{"compound": "orthorhombic MnZr2B4", "space_group": "No. 71", "method": "PBEsol", "formation energy per atom [eV/atom]": -0.51}